DFT results

BiLi3O4 [No. 217], fixed Li3NbO4 cell by GW (G0W0@r2SCAN) => computed direct gap Eg,dir 3.900 eV